DFT results

r²SCAN+rVV10 run on CsHg3Cd3GeAs3Se12 in R3, rhombohedral, temperature: 300 finished: lattice thermal conductivity in its best direction at 300 K by the Boltzmann equation in r2SCAN = 0.55 W/(m K), mean lattice thermal conductivity with one isotope of each element at 300 K by the Boltzmann equation in r2SCAN = 0.52 W/(m K), share of the heat-carrying phonons' scattering that is by four-phonon collisions at 300 K by the Boltzmann equation in r2SCAN = 17.0 %, free path beyond which half of the heat is carried at 300 K by the Boltzmann equation in r2SCAN = 17.5 nm, lattice thermal conductivity along a at 300 K by the Boltzmann equation in r2SCAN = 0.50 W/(m K), lattice thermal conductivity along b at 300 K by the Boltzmann equation in r2SCAN = 0.50 W/(m K)